Simulation summary

We ran DFT-PBE on niobium on the zirconium site (NbZr) in IrZr2 (I4/mcm) (1 of 16 replaced) and found that its density of electronic states g(E) within roughly 0.4 eV on either side of the Fermi level is 1.090 states/eV per atom.

We ran BLYP on neutral copper on the aluminum site (CuAl) in Al4CuPt (I422) (24-atom supercell) and found that its density of electronic states g(E) within roughly 0.4 eV on either side of the Fermi level is 0.377 states/eV per atom.